Mo(110) with 3.6×10¹⁴ cm⁻² I adsorbed on the terrace, etch step *MoI + *I → MoI2(g) (the Mo is an adatom, and takes I from the terrace), 1.12 nm² slab cell / r2SCAN+rVV10 (remark: not checked against measurements; other bonds change too) / reaction energy (to the adsorbed products, before desorption): 0.02 eV
*RuH<sub>2</sub> → *RuH + *H over Ru(0001) / rev-vdW-DF2 (remark: this method puts whole depositions too far uphill) / reaction energy (each species adsorbed separately): -0.14 eV